Computed values

Hf₃TiRh₄As₄ (P4̄3m)
functional: PBEsol+DMFT
theoretical band-gap energy: 0.76 eV